At the MS0 level, Hf4AlCN4 in I4mm shows a DOS within ~0.2 eV of EF of 0.193 states/eV per atom.
According to OFR2, tetragonal SrCuO2 has a DOS within ~0.2 eV of EF of 0.176 states/eV per atom and an average Fermi velocity of 6.843 10⁵ m/s.
According to optB86b-vdW, Sr2Ca3Ni2 intermetallic in C2/m (at the lattice parameters of Sr2Ca3Pt2) has a DOS within ~0.2 eV of EF of 0.493 states/eV per atom.
According to DFT (PBEsol), Al3CoNi intermetallic in P3m1 has a DOS within ~0.2 eV of EF of 0.559 states/eV per atom, a G_VRH of 88.12 GPa, a modulus of elasticity (Hill average) of 220.2 GPa, a second-order elastic constant C11 of 255.2 GPa, a second-order elastic constant C12 of 97.82 GPa and a second-order elastic constant C13 of 76.85 GPa.